Calculated properties

With PBE0-D3(BJ), we obtain for the gas-phase reaction S(OiPr)2 → S(OH)(OiPr) + propene (remark: not checked against measurements) a single-step barrier height in enthalpy at 298 K of 210.2 kJ mol⁻¹ and an activation entropy ΔS‡ at T = 298 K and p = 1 bar for a single step of 20 J/(mol K).